RhPb [P6/mmm] was studied in r2SCAN, where its crystallographic density D_x equals 12.28 g/cm^3, its E_coh per atom equals 4.28 eV/atom and its D(E_F) equals 0.32 per eV per atom.

Within r2SCAN, Rb2KBF6 [Fm-3m, no. 225] is found to have a crystallographic density D_x of 3.84 g/cm^3, an E_hull (compound itself excluded from the hull) of 291 meV atom⁻¹ and an E_coh per atom of 4.18 eV/atom.

Within r²SCAN+rVV10, Hg2As3I [C2/c, no. 15] is found to have a crystallographic density D_x of 7.80 g/cm^3, an E_hull (compound itself excluded from the hull) of -20 meV atom⁻¹ and an E_coh per atom of 2.15 eV/atom.

In2HfI6 [P2_1/c, no. 14] was studied in LDA, where its crystallographic density D_x equals 6.07 g/cm^3.

Within PBE, CdZrF6 [Fm-3m, no. 225] is found to have a crystallographic density D_x of 3.37 g/cm^3, an E_hull (compound itself excluded from the hull) of -51 meV atom⁻¹ and an E_coh per atom of 4.92 eV/atom.

BiAl2SbO6 [P-1] was studied in r²SCAN+rVV10, where its crystallographic density D_x equals 5.70 g/cm^3, its E_hull (compound itself excluded from the hull) equals 40 meV atom⁻¹ and its E_coh per atom equals 5.36 eV/atom.

Ni6H [P-31m, no. 162] was studied in r2SCAN, where its crystallographic density D_x equals 8.98 g/cm^3, its E_hull (compound itself excluded from the hull) equals 61 meV atom⁻¹, its E_coh per atom equals 4.27 eV/atom and its D(E_F) equals 1.14 per eV per atom.

Ca2NI [R-3m, no. 166] was studied in PBE, where its crystallographic density D_x equals 3.97 g/cm^3, its E_hull (compound itself excluded from the hull) equals -63 meV atom⁻¹ and its E_coh per atom equals 3.77 eV/atom.